Task: estimate the r2SCAN+D3(BJ) result for TaNbTiSnS$_{8}$ (No. 2) (remark: doubtful: the cell and its end members may not have kept one structure).
Answer: mixing energy relative to Nb$_{2}$TiSnS$_{8}$ and Ta$_{2}$TiSnS$_{8}$ in the P$\bar{1}$ structure -1.698 meV/atom

Task: estimate the PET-OMat-S (machine-learned potential) result for TiMo$_{3}$ (No. 225).
Answer: cell volume per atom 15.7 A^3/atom

Task: estimate the LDA result for Y$_{2}$CuGa (No. 225).
Answer: E$_{f}$ -0.45 eV/atom

Task: estimate the HSE06 result for GePbCSn (No. 115).
Answer: cell volume per atom 22.9 A^3/atom